Computed values

r²SCAN predicts that UPtSb in P63/mmc (remark: doubtful: this method may have relaxed the cell to another structure than the given one) has an electronic density of states near the Fermi level (within about 0.2 eV) of 1.008 states/eV per atom.

r²SCAN predicts that Sc2CoSiGe in C2/m has an E<sub>form</sub> of -0.85 eV/atom.

r²SCAN gives Y5Ge2O12 in C2/m (-1.2% uniaxial strain along [100]) a largest Y–ligand distance in the first coordination shell of 2.373 Å and an avg. transverse strain ε<sub>T</sub> of 0.408 %.

MACE-MPA-0 (machine-learned potential) predicts that BCo<sub>2</sub>Fe in Pnma (biaxially strained by +0.5% in the (100) plane) has a mean atomic volume of 9.6 A^3/atom.

GGA-PBEsol gives Fe6GaTl in P4/mmm an elastic stiffness coefficient c<sub>13</sub> of 159.1 GPa, an elastic stiffness coefficient c<sub>33</sub> of 214.7 GPa, an elastic stiffness coefficient c<sub>44</sub> of 119.6 GPa, a largest atomic spin magnetic moment of 2.463 Bohr magnetons and a VRH Poisson's ratio of 0.325.

r²SCAN predicts that Sc<sub>6</sub>SeTe in Amm2 (biaxially strained by +1% in the (001) plane) has a mean atomic volume of 22.8 A^3/atom.

PET-OMat-S (machine-learned potential) gives Ce<sub>2</sub>FeMgO<sub>6</sub> in C2/m (at 6 GPa) a mean atomic volume of 11.6 A^3/atom.

PET-MAD-S 1.6 (machine-learned potential) gives SbScV in I4/mmm a Voigt–Reuss–Hill shear modulus of 40.96 GPa, a VRH-averaged elastic modulus E of 106.2 GPa, an elastic stiffness coefficient c<sub>11</sub> of 115.1 GPa, an elastic stiffness coefficient c<sub>12</sub> of 79.40 GPa, an elastic stiffness coefficient c<sub>13</sub> of 57.70 GPa and an elastic stiffness coefficient c<sub>33</sub> of 166.6 GPa.